With PBEsol, we obtain for Au2BaGa2 in P4/nmm a density of states within about 0.4 eV of the Fermi level of 0.542 states/eV per atom.
Calculations on CoCu3 in I4/mmm with r2SCAN yield a formation energy of 0.1 eV per atom.
Calculations on Fe3Hf2IrTi2 in P4mm (2 + 2 superlattice) with PBEsol yield a bulk modulus of 199 GPa.
Calculations on AlGaMgSe4 in P222 (1 + 1 superlattice) with PET-OMAD-S (machine-learned potential) yield a volume of 25 Å³ per atom.